Simulation summary

[rev-vdW-DF2] RuH2(PF3)4* → RuH2(PF3)3* + PF3* on CO/Ru(0001) (CO precoverage = 5.7 nm⁻²), periodic surface cell of 1.59 square nanometres (remark: this method missed its lab check on clean surfaces' barriers; it may split as it lands; further bonds break past the saddle): energy barrier for the surface reaction from the adsorbed initial state = 0.07 eV
[rev-vdW-DF2] reaction HiPr-amd* → iPr-amd* + H* on Al-terminated θ-CuAl2(001), HiPr-amd: N,N'-diisopropylacetamidine, iPr-amd: N,N'-diisopropylacetamidinate (remark: this method missed its lab check): energy barrier for the surface reaction from the adsorbed initial state = 1.14 eV, TS energy vs. gas-phase reactant = -0.71 eV
[RPBE//rev-vdW-DF2] reaction Ni(CH3N(CH2)CH2CH(CH3)O)* → Ni* + CH3N(CH2)CH2CH(CH3)O* on Ni-terminated δ-Ni2Si(100) (axes b < a < c) (remark: the barrier may be too low, as DFT didn't follow the whole path; DFT didn't follow the whole path): energy barrier for the surface reaction from the adsorbed initial state = 0.98 eV
[RPBE//rev-vdW-DF2] O-O bond scission in adsorbed O2 to give 2 O* on Rh(111) precovered by 6.0 Cl nm⁻², periodic surface cell of 1.01 square nanometres: energy barrier for the surface reaction from the adsorbed initial state = 0.36 eV, reverse reaction barrier with respect to separately adsorbed products = 2.25 eV, transition-state destabilization relative to the clean surface, both energies referenced to the gas (positive = less stable) = 0.69 eV
[RPBE//rev-vdW-DF2] the reaction CHCCHCHCHO* → CHCCHCHCO* + H* on Mo(110): energy barrier for the surface reaction from the adsorbed initial state = 0.29 eV, TS energy vs. gas-phase reactant = -4.11 eV
[optB88-vdW//rev-vdW-DF2] the reaction HCOOH* → HCO* + OH* on Co(0001) (remark: the same calculation in rev-vdW-DF2 missed its lab check; the barrier may be far too high, as the path may not begin at the reactant's lowest pose): energy barrier for the surface reaction from the adsorbed initial state = 0.64 eV, TS energy vs. gas-phase reactant = -0.05 eV
[rev-vdW-DF2] C2H6* → 2 CH3* on the Ru/Si-terminated (110) surface of CsCl-type RuSi (remark: this method missed its lab check): energy barrier for the surface reaction from the adsorbed initial state = 2.54 eV, TS energy vs. gas-phase reactant = 2.30 eV
[optB88-vdW//rev-vdW-DF2] NH2(ads) → NH(ads) + H(ads) on Si-terminated tetragonal MoSi2(112) (remark: the same calculation in rev-vdW-DF2 missed its lab check): energy barrier for the surface reaction from the adsorbed initial state = 1.73 eV
[r2SCAN+rVV10//rev-vdW-DF2] reaction iPr-dad* → CH3CH(CH3)NCHCHNC(CH3)CH3* + H* on Ni/Si-terminated NiSi(111), iPr-dad: 1,4-diisopropyl-1,4-diazabutadiene (remark: the same calculation in rev-vdW-DF2 missed its lab check; the surface itself rearranges): energy barrier for the surface reaction from the adsorbed initial state = 1.48 eV
[optB88-vdW//rev-vdW-DF2] the reaction Al(N(CH3)2)3Br* → Al(N(CH3)2)2Br* + N(CH3)2* on Al-terminated Al3Ta(110) (remark: the same calculation in rev-vdW-DF2 missed its lab check; the barrier may be too low, as DFT didn't follow the whole path): energy barrier for the surface reaction from the adsorbed initial state = 0.32 eV
[rev-vdW-DF2] CH2C(O)CHC(CH2)O* → CH2C(O)CHC(CH)O* + H* on Pt(111) (remark: this method missed its lab check): energy barrier for the surface reaction from the adsorbed initial state = 0.85 eV
[r2SCAN+rVV10//rev-vdW-DF2] WBr* → W* + Br* on Si-terminated tetragonal WSi2(112) (remark: the same calculation in rev-vdW-DF2 missed its lab check): energy barrier for the surface reaction from the adsorbed initial state = 1.33 eV
[r2SCAN+rVV10//rev-vdW-DF2] CHNH* → CH* + NH* on the Si-terminated TiSi(210) surface (b < c < a) (remark: the same calculation in rev-vdW-DF2 missed its lab check): energy barrier for the surface reaction from the adsorbed initial state = 0.87 eV
[optB88-vdW//rev-vdW-DF2] reaction Ru(cyclo[CCHCHCHCH])(Cp)* → Ru(Cp)* + cyclo[CCHCHCHCH]* on Al-terminated RuAl(100) (remark: the same calculation in rev-vdW-DF2 missed its lab check): energy barrier for the surface reaction from the adsorbed initial state = 0.63 eV
[optB88-vdW//rev-vdW-DF2] CH2CHCH* → CH2CHC* + H* on Ir(111) (remark: the same calculation in rev-vdW-DF2 missed its lab check): energy barrier for the surface reaction from the adsorbed initial state = 0.38 eV
[optB88-vdW//rev-vdW-DF2] Al(N(CH3)2)2Br* decomposition to Al(N(CH3)2)Br* and N(CH3)2* on the Al-terminated (110) surface of Al3Ti (remark: the same calculation in rev-vdW-DF2 missed its lab check): energy barrier for the surface reaction from the adsorbed initial state = 0.86 eV, TS energy vs. gas-phase reactant = -2.03 eV